Simulation summary

| crystal | space group | case | method | minimum O–C interatomic distance in charge state 0 [angstrom] | minimum O–Si interatomic distance in charge state -2 [angstrom] |
|---|---|---|---|---|---|
| 4H-SiC | P63mc | interstitial O | HSE06 | 1.41 | 1.77 |